ZrSSe, sheet, bilayer, parallel stacking, Se over Zr by LDA (remark: doubtful) -> electron affinity 5.5 eV
Sc2In2AlGaN6 [Pmm2], superlattice, 1/1 stacking by LAK -> calculated band gap 2.2 eV
CdI2, sheet, bilayer, 0° twist, I atop I by revPBE+D3(BJ)+SOC -> ionization energy 5.8 eV
Ag2In5Sn [P4mm] by revTPSS -> density of states within about 0.4 eV of the Fermi level 0.395 states/eV per atom
Hf2Zr2CN3 [C2/m], superlattice, 2/2 stacking by LDA -> density of states within about 0.4 eV of the Fermi level 0.282 states/eV per atom
TiNbCN [P3m1] by LDA -> volume 10 Å³/atom
HfTiNb2N4 [P2/m] by r2SCAN -> energy of formation -1.6 eV/atom
GaAlCO [P3m1] by TPSS (remark: doubtful) -> density of states within about 0.4 eV of the Fermi level 0.099 states/eV per atom
Cd2MnNiS4 [P3m1], superlattice, 1/1 stacking by PBE -> calculated band gap 0.0 eV
Ni2SeS [P-6m2], superlattice, 1/1 stacking by PBE -> density 6.559 g/cm³, mean distance to the nearest neighbour 2.428 Å, lattice constant a 3.570 Å, lattice constant c 5.241 Å, mean distance from S to its 6 nearest neighbours 2.414 Å, mean distance from Se to its 6 nearest neighbours 2.471 Å
GeSe2 [P-3m1] by PBE -> calculated band gap 0.0 eV; vs experiment: GeSe2 (amorphous, glass): optical gap 2.24 eV (approximate)
GaAlNAs [P3m1] by PBEsol -> density of states within about 0.4 eV of the Fermi level 0.150 states/eV per atom
W2CrMoN4 [P-6m2], superlattice, 2/2 stacking by MACE-MPA-0 (machine-learned potential) -> energy of formation -0.4 eV/atom
Zr4CN3 [C2/m] by PBEsol -> volume 12 Å³/atom
HfZr [P-6m2], superlattice, 3/3 stacking by PBE -> density 9.773 g/cm³, mean distance to the nearest neighbour 3.152 Å, lattice constant a 3.214 Å, lattice constant c 15.37 Å, mean distance from Hf to its 12 nearest neighbours 3.177 Å, mean distance from Zr to its 12 nearest neighbours 3.200 Å
InGaTe2, sheet by HSE06@PBE -> calculated band gap 2.0 eV